amorphous InGaZnO_x (In/Ga/Zn molar ratio 3/1/1), In atom (bonded to 6 O; 3.75 Å from the defect) at an O vacancy holding one H (charge +1; as H on metal; the missing O was bonded to 2 In and 1 Ga; nearest metals Ga at 1.6 Å, In at 2.2 Å, In at 2.6 Å, In at 3.2 Å and In at 3.6 Å) by r2SCAN meta-GGA (remark: such values missed their lab check, which had only other elements; a learned potential made the glass) → quadrupole coupling constant C_Q of ¹¹⁵In -185 MHz, asymmetry parameter η of the electric field gradient tensor 0.79
low-density a-InGaZnO4 (ρ = 5.53 g/cm³), In atom (neighbours O at 2.04, 2.09, 2.29 and 2.44 Å; H at 1.72 Å; nearest metal Zn at 3.12 Å; 1.72 Å from the defect) at an O vacancy holding two H (charge 0; as two H on metals; the missing O was bonded to 2 In and 1 Zn; nearest metals In at 2.0 Å, Zn at 2.1 Å, In at 2.1 Å, Zn at 3.6 Å and Zn at 3.6 Å) by r2SCAN meta-GGA (remark: such values missed their lab check, which had only other elements; a learned potential made the glass) → quadrupole coupling constant C_Q of ¹¹⁵In -491 MHz, asymmetry parameter η of the electric field gradient tensor 0.54
In2O3 (amorphous), In atom (bonded to 6 O at 2.10 to 2.30 Å) (the higher in coupling of 2 such), defect-free, quenched sample 1 by r2SCAN meta-GGA (remark: such values missed their lab check, which had only other elements; a learned potential made the glass) → quadrupole coupling constant C_Q of ¹¹⁵In 180 MHz, asymmetry parameter η of the electric field gradient tensor 0.80
In-Ga-O in the amorphous phase (In:Ga at. ratio 1:1), In atom (bonded to 5 O; 3.95 Å from the defect) at interstitial H (charge -1; as H on metal; nearest metals In at 1.8 Å, Ga at 2.3 Å, Ga at 2.9 Å, In at 3.0 Å and Ga at 3.2 Å) by r2SCAN meta-GGA (remark: such values missed their lab check, which had only other elements; a learned potential made the glass; usually not the lowest form at this charge) → quadrupole coupling constant C_Q of ¹¹⁵In 183 MHz, asymmetry parameter η of the electric field gradient tensor 0.81
amorphous InGaZnO_x (In/Ga/Zn molar ratio 2/1/1), In atom (bonded to 5 O; 2.57 Å from the defect) at an O vacancy holding one H (charge +1; as H on metal; the missing O was bonded to 2 In and 2 Zn; nearest metals Zn at 1.8 Å, Zn at 2.0 Å, In at 2.3 Å, In at 2.6 Å and Ga at 3.4 Å) by LAK on r2SCAN geometries (remark: such values missed their lab check, which had only other elements; a learned potential made the glass) → quadrupole coupling constant C_Q of ¹¹⁵In -185 MHz
amorphous InGaZnO_x (In/Ga/Zn molar ratio 3/2/1), In atom (bonded to 5 O; 2.85 Å from the defect) at an O vacancy holding one H (charge -1; as H on metal; the missing O was bonded to 3 In and 1 Ga; nearest metals Ga at 2.0 Å, In at 2.3 Å, In at 2.3 Å, In at 2.8 Å and Zn at 3.5 Å) by HSE06 on r2SCAN geometries (remark: such values missed their lab check, which had only other elements; a learned potential made the glass; it may ionize in a larger cell; metals trap two of the electrons, and in HSE06 such forms are almost never as stable as charge +1; includes a lasting rearrangement of the glass) → quadrupole coupling constant C_Q of ¹¹⁵In 247 MHz
amorphous InGaZnO_x (In/Ga/Zn molar ratio 1/3/2), In atom (bonded to 5 O; 3.97 Å from the defect) at an O vacancy (charge +2; the missing O was bonded to 3 Ga; nearest metals Ga at 1.9 Å, Ga at 1.9 Å, Ga at 2.4 Å, Zn at 2.7 Å and Zn at 3.1 Å) by HSE06 on r2SCAN geometries (remark: such values missed their lab check, which had only other elements; a learned potential made the glass) → quadrupole coupling constant C_Q of ¹¹⁵In -144 MHz
amorphous In-Ga-Zn oxide (In:Ga:Zn = 4:2:3), In atom (bonded to 5 O; 3.88 Å from the defect) at an O vacancy holding two H (charge +2; as one H on metal and a hydroxyl; the missing O was bonded to 3 In and 1 Zn; nearest metals In at 2.0 Å, Zn at 2.1 Å, In at 2.3 Å, In at 2.7 Å and Ga at 3.1 Å) by r2SCAN meta-GGA (remark: such values missed their lab check, which had only other elements; a learned potential made the glass) → quadrupole coupling constant C_Q of ¹¹⁵In -234 MHz, asymmetry parameter η of the electric field gradient tensor 0.86